Within DD-PBE0 on HSE06 geometries, a V_Ga-V_N pair in wurtzite GaN (charge -1, spin 1/2, about C1 symmetry, nucleus: Ga with 4 N at 1.95 Å, 3.49 Å from the atom with the most spin) is found to have a CQ(⁶⁹Ga) of 1.68 MHz and a net unpaired spin inside the atomic Voronoi polyhedron of -0.001 electrons.